DFT (r2SCAN) predicts that monoclinic Sn₆S₂Se₃Te in P2/m has a mean distance d_avg of the 6 nearest atoms from the Sn site of 3.003 angstrom.
DFT (r2SCAN) gives HfSnO4 in P2/c a mean distance d_avg of the 6 nearest atoms from the Sn site of 2.070 angstrom.